Calculated properties

a-InGaZnO (In:Ga:Zn = 2:2:1), O atom (bonded to 1 In, 1 Ga and 1 Zn; to 1 In and 2 Ga without the defect; 3.33 Å from the defect) at interstitial H (charge -1; as a hydroxyl; nearest metals Zn at 2.5 Å, In at 2.7 Å, Zn at 2.7 Å, In at 3.0 Å and Ga at 3.1 Å)
functional: r2SCAN
remark: not checked against measurements; a learned potential made the glass; metals trap two of the electrons, and in HSE06 such forms are almost never as stable as charge +1; without the cell's charged background, about 0.2 eV higher per unit of positive charge; with the core hole its sign may differ
initial-state O 1s core-level shift (CLS) from the mean O binding energy in the defect-free film: -0.41 eV
initial-state ΔBE(O 1s) vs. the same atom without the defect: -0.49 eV

a-InGaZnO$_{4}$ model prepared by cooling at 3 K/ps, Zn atom (bonded to 4 O; 3.49 Å from the defect) at an O vacancy holding one H (charge +1; as H on metal; the missing O was bonded to 2 Ga and 1 Zn; nearest metals Ga at 1.7 Å, Zn at 1.8 Å, Ga at 2.1 Å, Zn at 3.6 Å and In at 3.6 Å)
functional: r2SCAN
remark: not checked against measurements; a learned potential made the glass; includes a lasting rearrangement of the glass; without the cell's charged background, about 0.2 eV higher per unit of positive charge; with the core hole its sign may differ
initial-state Zn 1s core-level shift (CLS) from the mean Zn binding energy in the defect-free film: 0.02 eV
initial-state ΔBE(Zn 1s) vs. the same atom without the defect: -0.12 eV

H$_{2}$SO$_{4}$-assisted Si-O hydrolysis step in aqueous etching of SiO$_{2}$ (modeled by the Si(OH)$_{2}$F-OSi(OH)$_{3}$ cluster), explicit solvation by 3 extra waters, 1 molar etchant in preassociated form, associative channel
functional: r2SCAN-D4/SMD//B3LYP-D4
remark: this method missed its lab check
relative Gibbs energy of the pre-reactive complex (25 °C, separated reactants as zero): -2.6 kJ mol⁻¹
ΔG of TS1 for Si-O bond formation at 25 °C with respect to the separate reactants: 49.4 kJ mol⁻¹
Gibbs free energy of the first intermediate (adduct) relative to the separated reactants at 25 °C: 36.3 kJ mol⁻¹
free energy of the hydrogen-transfer transition state TS2 with respect to the isolated reactants at 25 °C: 50.4 kJ mol⁻¹
ΔG(IM2) relative to isolated reactants (adduct, T = 25 °C): 41.3 kJ mol⁻¹
free energy of the H-transfer transition state TS3 relative to the isolated reactants at 25 °C: 45.3 kJ mol⁻¹

t-Hf$_{0.5}$Zr$_{0.5}$O$_{2}$:Gd (P42/nmc) with 12.5% Gd on the cation sublattice and 3.12% charge-compensating V_O on the O sublattice, in-plane lattice fixed to the polar phase's (001) plane at 0% biaxial strain, most stable orientation of this phase, one Hf$_{14}$Zr$_{14}$Gd$_{4}$O$_{62}$ special quasirandom structure
functional: LDA
remark: not checked against measurements; the tetragonal cell is distorted, and is tetragonal only on average
shortest edge length of the pseudo-cubic unit cell: 5.044 angstrom
pseudocubic lattice parameter b$_{pc}$, with a$_{pc}$ ≤ b$_{pc}$ ≤ c$_{pc}$: 5.051 angstrom
largest pseudocubic lattice parameter: 5.206 angstrom

alpha-quartz silica (space group P3$_{2}$21), iridium-for-silicon substitution (Ir$_\text{Si}$), charge 0, spin 3/2, about C1 symmetry, nucleus: O with 1 Si at 1.61 Å and 1 Ir at 1.84 Å, part of the defect, 1.84 Å from the atom with the most spin
functional: HSE06
¹⁷O A$_{iso}$: -6.18 MHz
A$_{dip}$(¹⁷O) (A∥ = A$_{iso}$ + 2A_dip): 7.16 MHz
electric quadrupole interaction constant eQV_zz/h of O-17: -4.97 MHz
EFG asymmetry parameter η: 0.50
N↑ − N↓ in the atom's Voronoi cell: 0.260 electrons
integrated s spin density inside the atomic PAW sphere: 0.004 electrons

Cu at the coincidence interface of Mo(110) with Al-terminated α-Al2O3(0001), one solute atom per 0.77 nm², matched at 11:4 surface cells, rotated by 7.1°, Al2O3 strained by 2.4% and -3.9%
functional: r2SCAN
remark: this method missed its lab check; an idealized interface, with no sites tried inside the Al2O3; the cell's two interfaces act on each other across the thin layer
Rice-Wang change in cleavage work per impurity atom (negative when embrittling), impurity left on the Mo side of the cleaved interface: -0.08 eV
ΔW$_{sep}$ (solute on the Mo fracture surface): -0.02 J m-2

reaction Ni(acac)2(g) + 5 AlH(CH3)2(g) → NiAl3(s) + 2 AlH2(acac)(g) + 2/7 CH2CCHCCH(g) + 29/14 H2(g) + 60/7 CH3(g), acac: acetylacetonate
functional: r2SCAN+rVV10//rev-vdW-DF2
remark: this method missed its lab check, putting depositions too far uphill
reaction energy from total electronic energies: 9.08 eV
reaction free energy at 200 °C with each gas at 1 bar: 4.30 eV
reaction free energy at 300 °C with each gas at 1 bar: 3.49 eV
reaction free energy at 400 °C with each gas at 1 bar: 2.69 eV

Ti adatom on freestanding monolayer 1T-PtS$_{2}$
functional: r2SCAN+rVV10
remark: the same atoms are lower as another defect; such values missed their lab check
(2+/0) CTL above the VBM: -0.04 eV
(2+/0) CTL below the CBM: 2.10 eV
vacuum-aligned ε(+2/0): -6.72 eV

aqueous-phase Si–C bond cleavage by H2O in Si(CH$_{2}$SiH$_{3}$)(OH)$_{2}$-CH$_{2}$SiH$_{3}$ (SiC or SiCO cluster model), microsolvated by 3 additional waters, in pure water, direct adduct-free channel
functional: ωB97M-V/SMD//B3LYP-D4
remark: this method missed its lab check
electronic energy ΔE of the prereaction complex referenced to the free reactants: -37.8 kJ mol⁻¹
electronic energy of the transition state relative to the separated reactants (Si-O forms, Si-C breaks and 4 H transfers): 136.8 kJ/mol
electronic energy change from the isolated reactants to the product complex: -115.3 kJ mol⁻¹

InMe3 adsorbed on θ-TaN(0001), with a full layer of NH in the places of the next N, 1.12 intact molecules per nm²
functional: r2SCAN+rVV10
remark: an idealized termination
surface distortion energy: 0.10 eV
distortion energy of the adsorbate, E$_{dist}$,ads: 0.10 eV
interaction energy of the deformed adsorbate and surface: -0.93 eV
change in nonlocal dispersion energy on adsorption: -0.47 eV

bare Mo(110), Cl atom (bonded to 3 Mo of the surface) of the adsorbed product of the step WCl5 → WCl4* + Cl*, coverage 0.89 per nm²
functional: r2SCAN ΔSCF on r2SCAN+rVV10 geometries
remark: its lab check passed, but had no case like this; the product may have lower forms
BE(Cl 2p3/2) relative to the Fermi edge with single-line experimental calibration: 199.30 eV

interstitially incorporated H close to where an amorphous HfO$_{2}$ film meets a single layer of MoS$_{2}$, a-HfO$_{2}$ side, 4.3 Å from interface 1, nearest neighbors 1 Hf and 1 O (q = +1), 2 Hf (q = -1)
functional: TASK
remark: one site in one model; its depth differs with its charge; the same calculation in HSE06 missed its lab check
U_eff (q = 0): -4.10 eV